amorphous In-Ga-Zn oxide (In:Ga:Zn = 4:1:1), hydroxyl's O at interstitial H (charge -1; with two electrons trapped on metals) by LAK on r²SCAN geometries (remark: such values missed their lab check; a learned potential made the glass; some sites may ionize in a larger cell; some sites aren't minima in HSE06; most sites include a lasting rearrangement of the glass; most sites are probably less stable than at charge +1) -> average of abs(C_Q) for oxygen-17 over the 7 sites where it is bound to 3 In 5.85 MHz
amorphous In-Ga-Zn oxide (In:Ga:Zn = 5:1:3), hydroxyl's O at interstitial H (charge +1) by LAK on r²SCAN geometries (remark: such values missed their lab check; a learned potential made the glass; some sites aren't minima in HSE06; some sites include a lasting rearrangement of the glass) -> absolute value of C_Q(¹⁷O), averaged over 25 sites 5.16 MHz, minimum magnitude of the ¹⁷O quadrupolar coupling constant C_Q over 25 sites 3.51 MHz, unsigned ¹⁷O QCC (C_Q), max. over 25 sites 7.52 MHz, 1σ variation over 25 sites in the unsigned ¹⁷O NMR quadrupolar coupling C_Q 1.06 MHz, absolute value of C_Q(¹⁷O), averaged over the 8 sites with 2 In + 1 Zn coordination 5.53 MHz, average of abs(C_Q) for oxygen-17 over the 7 sites where it is bound to 3 In 4.93 MHz
amorphous mixed oxide of indium, gallium and zinc in the atomic proportions 2:1:3, hydroxyl's O at interstitial H (charge -1; with two electrons trapped on metals) by HSE06 on r²SCAN geometries (remark: such values missed their lab check; a learned potential made the glass; most sites may ionize in a larger cell; some sites aren't minima in HSE06; most sites include a lasting rearrangement of the glass; most sites are probably less stable than at charge +1) -> absolute value of C_Q(¹⁷O), averaged over 29 sites 5.01 MHz, minimum magnitude of the ¹⁷O quadrupolar coupling constant C_Q over 29 sites 1.45 MHz, unsigned ¹⁷O QCC (C_Q), max. over 29 sites 7.58 MHz, 1σ variation over 29 sites in the unsigned ¹⁷O NMR quadrupolar coupling C_Q 1.44 MHz, absolute value of C_Q(¹⁷O), averaged over the 5 sites with 2 In + 1 Zn coordination 4.21 MHz, absolute value of C_Q(¹⁷O), averaged over the 6 sites with 1 In + 2 Zn coordination 5.57 MHz
a-In-Ga-O (cation ratio In:Ga = 1:1), O atom (of those within 4 Å) whose 1s level changes most at an O vacancy (charge 0) by HSE06 on r²SCAN geometries (remark: such values missed their lab check; a learned potential made the glass; some sites may ionize in a larger cell; some sites aren't minima in HSE06; some sites include a lasting rearrangement of the glass) -> absolute value of C_Q(¹⁷O), averaged over 32 sites 4.75 MHz, minimum magnitude of the ¹⁷O quadrupolar coupling constant C_Q over 32 sites 1.62 MHz, unsigned ¹⁷O QCC (C_Q), max. over 32 sites 7.02 MHz, 1σ variation over 32 sites in the unsigned ¹⁷O NMR quadrupolar coupling C_Q 1.45 MHz, average of abs(C_Q) for oxygen-17 over the 5 sites where it is bound to 3 Ga 5.96 MHz, absolute value of C_Q(¹⁷O), averaged over the 11 sites with 2 In + 1 Ga coordination 5.31 MHz
amorphous mixed oxide of indium, gallium and zinc in the atomic proportions 2:3:1, hydroxyl's O at an O vacancy holding two H (charge +2) by HSE06 on r²SCAN geometries (remark: such values missed their lab check; a learned potential made the glass; some sites include a lasting rearrangement of the glass) -> absolute value of C_Q(¹⁷O), averaged over 8 sites 6.00 MHz, minimum magnitude of the ¹⁷O quadrupolar coupling constant C_Q over 8 sites 4.84 MHz, unsigned ¹⁷O QCC (C_Q), max. over 8 sites 7.50 MHz, 1σ variation over 8 sites in the unsigned ¹⁷O NMR quadrupolar coupling C_Q 0.82 MHz
amorphous mixed oxide of indium, gallium and zinc in the atomic proportions 5:1:6, O atom (of those within 4 Å) whose 1s level changes most at an O vacancy holding one H (charge -1; with two electrons trapped on metals) by HSE06 on r²SCAN geometries (remark: such values missed their lab check; a learned potential made the glass; most sites may ionize in a larger cell; some sites aren't minima in HSE06; some sites include a lasting rearrangement of the glass; most sites are probably less stable than at charge +1) -> absolute value of C_Q(¹⁷O), averaged over 28 sites 3.30 MHz, minimum magnitude of the ¹⁷O quadrupolar coupling constant C_Q over 28 sites 1.63 MHz, unsigned ¹⁷O QCC (C_Q), max. over 28 sites 5.69 MHz, 1σ variation over 28 sites in the unsigned ¹⁷O NMR quadrupolar coupling C_Q 1.32 MHz
a-In-Ga-O (cation ratio In:Ga = 2:1), O atom (of those within 4 Å) whose 1s level changes most at an O vacancy holding one H (charge -1; with two electrons trapped on metals) by HSE06 on r²SCAN geometries (remark: such values missed their lab check; a learned potential made the glass; most sites may ionize in a larger cell; some sites aren't minima in HSE06; some sites include a lasting rearrangement of the glass; most sites are probably less stable than at charge +1) -> absolute value of C_Q(¹⁷O), averaged over the 5 sites with 3 In + 1 Ga coordination 2.79 MHz, absolute value of C_Q(¹⁷O), averaged over the 5 sites with 1 In + 2 Ga coordination 5.34 MHz
amorphous mixed oxide of indium, gallium and zinc in the atomic proportions 3:2:1, O atom (of those within 4 Å) whose 1s level changes most at an O vacancy (charge 0) by r²SCAN (remark: such values missed their lab check; a learned potential made the glass; some sites may ionize in a larger cell; some sites aren't minima in HSE06; some sites include a lasting rearrangement of the glass) -> absolute value of C_Q(¹⁷O), averaged over 32 sites 4.10 MHz, minimum magnitude of the ¹⁷O quadrupolar coupling constant C_Q over 32 sites 1.98 MHz, unsigned ¹⁷O QCC (C_Q), max. over 32 sites 5.84 MHz, 1σ variation over 32 sites in the unsigned ¹⁷O NMR quadrupolar coupling C_Q 1.22 MHz, absolute value of C_Q(¹⁷O), averaged over the 7 sites with 2 In + 1 Ga coordination 4.49 MHz, average of abs(C_Q) for oxygen-17 over the 3 sites where it is bound to 3 In 5.26 MHz
amorphous mixed oxide of indium, gallium and zinc in the atomic proportions 3:1:2, O atom (of those within 4 Å) whose 1s level changes most at an O vacancy holding two H (charge 0) by HSE06 on r²SCAN geometries (remark: such values missed their lab check; a learned potential made the glass; some sites include a lasting rearrangement of the glass) -> absolute value of C_Q(¹⁷O), averaged over 8 sites 3.65 MHz, minimum magnitude of the ¹⁷O quadrupolar coupling constant C_Q over 8 sites 1.69 MHz, unsigned ¹⁷O QCC (C_Q), max. over 8 sites 6.22 MHz, 1σ variation over 8 sites in the unsigned ¹⁷O NMR quadrupolar coupling C_Q 1.53 MHz
amorphous In-Ga oxide (In:Ga = 3:1), hydroxyl's O at interstitial H (charge +1) by HSE06 on r²SCAN geometries (remark: such values missed their lab check; a learned potential made the glass; some sites aren't minima in HSE06; some sites include a lasting rearrangement of the glass) -> absolute value of C_Q(¹⁷O), averaged over the 3 sites with 1 In + 1 Ga coordination 5.98 MHz
amorphous In-Ga oxide (In:Ga = 1:2), O atom (of those within 4 Å) whose 1s level changes most at an O vacancy holding two H (charge 0) by HSE06 on r²SCAN geometries (remark: such values missed their lab check; a learned potential made the glass; some sites include a lasting rearrangement of the glass) -> absolute value of C_Q(¹⁷O), averaged over 8 sites 4.43 MHz, minimum magnitude of the ¹⁷O quadrupolar coupling constant C_Q over 8 sites 2.51 MHz, unsigned ¹⁷O QCC (C_Q), max. over 8 sites 6.09 MHz, 1σ variation over 8 sites in the unsigned ¹⁷O NMR quadrupolar coupling C_Q 1.26 MHz
amorphous mixed oxide of indium, gallium and zinc in the atomic proportions 1:1:4, hydroxyl's O at interstitial H (charge -1; with two electrons trapped on metals) by r²SCAN (remark: such values missed their lab check; a learned potential made the glass; most sites may ionize in a larger cell; some sites aren't minima in HSE06; some sites include a lasting rearrangement of the glass; most sites are probably less stable than at charge +1) -> absolute value of C_Q(¹⁷O), averaged over the 4 sites with 1 In + 2 Zn coordination 5.24 MHz, average of abs(C_Q) for oxygen-17 over the 7 sites where it is bound to 3 Zn 4.86 MHz
a-In-Zn-O (cation ratio In:Zn = 1:5), O atom (of those within 4 Å) whose 1s level changes most at interstitial H (charge -1) by r²SCAN (remark: such values missed their lab check; a learned potential made the glass; some sites aren't minima in HSE06; some sites include a lasting rearrangement of the glass; most sites probably have a lower form) -> absolute value of C_Q(¹⁷O), averaged over 24 sites 2.67 MHz, minimum magnitude of the ¹⁷O quadrupolar coupling constant C_Q over 24 sites 1.42 MHz, unsigned ¹⁷O QCC (C_Q), max. over 24 sites 5.50 MHz, 1σ variation over 24 sites in the unsigned ¹⁷O NMR quadrupolar coupling C_Q 0.98 MHz, absolute value of C_Q(¹⁷O), averaged over the 3 sites with 1 In + 2 Zn coordination 2.87 MHz, absolute value of C_Q(¹⁷O), averaged over the 8 sites with 1 In + 3 Zn coordination 2.60 MHz